{"compound": "Co atom inserted into amorphous TiSi2O6", "system": "charge state -1, averaged over the lowest-energy site in each cell", "method": "r2SCAN meta-GGA", "remark": "a learned potential made the glass; charge or spin leaves the guest in some cells; an electronic state is unsure", "q_Bader(Co) [e]": 0.47, "net magnetic moment (spin) [μ_B]": 0.0}
{"compound": "AlOs", "space_group": "No. 221", "system": "vacancy-assisted Co migration, Al-site substitutional–vacancy pair, vacancy also on the Al site", "method": "r2SCAN meta-GGA", "remark": "in the lowest pair an atom of Os has filled the Al vacancy and left its own site empty", "Q_Bader(Co), lowest-energy state [e]": 0.35, "μ(Co) in the lowest-energy state [μ_B]": 1.79, "relaxation volume Ω_rel of the lowest-energy state [Å3]": -3.5, "nearest cobalt-osmium separation in the lowest-energy state [angstrom]": 2.54, "nearest cobalt-aluminum separation in the lowest-energy state [angstrom]": 2.90}
{"compound": "Ni3Si", "space_group": "Pm-3m", "system": "Co on Si's site", "method": "r2SCAN meta-GGA", "Co Bader charge [e]": 0.30, "local magnetic moment on Co [μ_B]": 2.14, "V_rel [Å3]": 1.6, "closest Co-Ni contact [angstrom]": 2.46}
{"compound": "(0001)-oriented β-Si3N4 with surface concentrations of 6.0 × 10¹⁴ NH2/cm² and 6.0 × 10¹⁴ NH/cm²", "system": "Co atom (in a molecule with no bond to the surface; bonded to 5 C and Co; one of 2 alike) of intact adsorbed dicobalt hexacarbonyl tert-butylacetylene, surface coverage 0.67 nm⁻²", "method": "r2SCAN on r2SCAN+rVV10 geometries", "ground-state Bader charge of Co [e]": 0.55}
{"compound": "Co atom inserted into amorphous SnO2", "system": "charge: +3, configurational average over supercells", "method": "r2SCAN meta-GGA", "remark": "a learned potential made the glass", "Q_Bader(Co) at the saddle point of the migration path [e]": 1.56, "M_tot at the migration TS [μ_B]": 3, "nearest-neighbour distance of Co at the migration saddle point [angstrom]": 1.81, "E_strain(TS) of the amorphous host, migration [eV]": 5.73}
{"compound": "an extra Co atom in amorphous ZrSiO4", "system": "charge +2, mean over cells", "method": "r2SCAN meta-GGA", "remark": "a learned potential made the glass", "Q_Bader(Co) at the saddle point of the migration path [e]": 1.34, "M_tot at the migration TS [μ_B]": 3, "nearest-neighbour distance of Co at the migration saddle point [angstrom]": 1.93, "E_strain(TS) of the amorphous host, migration [eV]": 2.67}